At the r2SCAN level, a rhodium atom occupying a molybdenum lattice site in wolframite-type NiMoO4 in P2/c, No. 13 (1 in 8) (remark: not the ground state) shows a lattice constant a of 4.540 Å, a lattice constant b of 5.626 Å, a lattice constant c of 4.874 Å, a mean distance from the doped site to its 6 nearest neighbours of 1.954 Å and a change in volume per atom of -1.075 %.